Computed values

* hydroxylated (0001) surface of α-Al2O3 with a bridging OH density of 15.3 nm⁻², surface O atom (bonded to H and 2 Al, and to Zr of the adsorbate; donating an H bond to O; 0.1 Å above the adsorbate-free surface's top heavy atom) beside intact adsorbed Zr(NMe2)4, adsorption density 0.73 nm⁻²: HSE06 ΔSCF on r2SCAN+rVV10 geometries (remark: its lab check passed, but had no case like this) O 1s BE (vs. E_vac of the adsorbate-free surface, one-point calibration to experiment) 535.68 eV, O 1s relative binding energy (substrate line set to zero) 1.52 eV
* amorphous SiBCN network in which 8% of the atoms are hydrogen (simulation cell Si28B24N54C8H10), reaction Si-C + H2O → Si-OH + H-C of one molecule with one Si-C bond, one representative site, d(Si–C) = 1.9 Å, attacked Si bound to 2 N + 2 C, leaving C to 2 B + 2 Si, ∠Si–C–X = 95°, 115°, 130°: rev-vdW-DF2 on r2SCAN+rVV10 geometries (remark: not checked against measurements; the glass is a bond-switching model; this glass's gap and easiest reactions may be those of defects) relative energy ΔE of the reactant complex (free gas + empty glass = 0) -0.17 eV
* cyclo[CCH(O)CH2CHCHCH]_ad + O_ad → cyclo[CCH(O)CHCHCHCH]_ad + OH_ad on the (10-11) surface of Ru: rev-vdW-DF2 (remark: this method missed its lab check; a much lower path may exist) ΔE‡ from the separately adsorbed reactants 1.64 eV
* aqueous cleavage of the Si-Si bond of Si(OSiH3)(SiH3)(OH)-SiH3 (a cluster model of silicon with oxygen) by HF, 3 added explicit waters, c(etchant) = 1 mol/L, associative path instead of the lowest path located: r2SCAN-D4/SMD//B3LYP-D4 (remark: this method missed its lab check) maximum Gibbs energy rise from the reactants or any minimum to a later transition state at 25 °C 72.3 kJ mol⁻¹
* (0001) surface of α-quartz (SiO2) with 9.7 geminal silanol groups per nm², Cl atom (bonded to Hf; one of 4 alike) of intact adsorbed HfCl4, adsorption density 0.70 nm⁻²: PBEsol ΔSCF on r2SCAN+rVV10 geometries (remark: its lab check passed, but had no case like this) Cl 2p3/2 BE (vs. E_vac of the adsorbate-free surface, one-point calibration to experiment) 204.19 eV
* ReBiO4 (Cmcm), r2SCAN-optimized geometry with lattice parameters a < c < b: r2SCAN + SOC + Boltzmann transport with a constant mean free path (remark: the same calculation in r2SCAN missed its lab check; the mean Hall coefficient's sign depends on the scattering that is assumed; so anisotropic that a polycrystal's value can lie far from the mean; numerically unsure, as it hardly conducts in one direction) apparent Hall density at T = 295 K based on the magnitude of the average RH 1.65 ×10²² cm⁻³
* rhodium cluster (n = 5) on a bare monoclinic-phase HfO2(-111) substrate, most stable isomer not lying flat on the surface: r2SCAN+rVV10 shortest Rh-Rh bond length in the cluster 2.44 angstrom, shortest adsorbate–O(surface) distance 2.04 angstrom, Bader net charge on the supported cluster (positive = electron-deficient) 0.11 e, cluster net spin magnetic moment from Hirshfeld analysis 4.8 Bohr magnetons, cluster/support interaction energy with the isolated cluster kept at its adsorbed geometry (positive for attraction) 6.79 eV
* tetragonal lead titanium oxide (P4mm), Nb-on-Ti substitution, each chemical potential set to the energy per atom of the pure element: rev-vdW-DF2 with HSE06 band edges (remark: not checked against measurements) ΔHf (EF = E_VBM + Eg/2) 0.80 eV, most stable charge state with the Fermi level at midgap 1 e
* L12 Rh3Nb: r2SCAN + Boltzmann transport (remark: this method missed its lab check) phonon-limited electrical resistivity at 295 K 8.46 μΩ·cm, phonon-limited electrical resistivity at 373 K 11.0 μΩ·cm, phonon-limited electrical resistivity at 673 K 20.4 μΩ·cm
* rock salt magnesia, Nb-on-Mg substitution, most stable geometry for each charge state: hybrid DFT (HSE06) (remark: not checked against measurements) (+3/+2) defect level above the top of the valence band 2.67 eV
* the aqueous cleavage of the Si-N bond of Si(NH2)2F-NHSiH3 (a cluster model of silicon nitride) by F⁻, 6 further explicit waters, etchant at 1 mol/L, associative path: ωB97M-V/SMD//B3LYP-D4 (remark: this method missed its lab check; in ωB97M-V/SMD it lies below a neighboring minimum, so is no barrier from that side) Gibbs energy of the sixth transition state relative to the separated reactants (H transfer, 25 °C) -2.7 kJ/mol, Gibbs energy of the seventh transition state relative to the separated reactants (H transfer, 25 °C) 27.2 kJ/mol, Gibbs energy of the ninth transition state relative to the separated reactants (Si-N breaks, 25 °C) 26.4 kJ/mol
* gas-phase dissociation ZnMe(OPh) → Zn(OPh) + CH3: r2SCAN-D4//ωB97X-D3(BJ) (remark: not checked against measurements) bond dissociation energy at 0 K 3.03 eV